- amorphous Hf0.35Zr0.29Al0.2Si0.16OxNy (N/(N+O) = 0.4): r²SCAN with HSE06's shift (remark: a learned potential made the glass) computed optical band gap (Tauc) 3.46 eV, index of refraction (n) for 633 nm light 2.259
- amorphous Ge28Se67Sn5: r²SCAN with HSE06's shift (remark: a learned potential made the glass; this method failed a lab check: Tauc gap, between like materials) computed optical band gap (Tauc) 1.48 eV